Computed values

compound; space group; case; functional; remark; formation enthalpy [eV]
trigonal CuAuPdY3Mg3; P3; neutral Au self-interstitial, 27-atom supercell, referenced to the pure elements; SG4; doubtful: it includes the strain energy of another functional's geometry; -0.1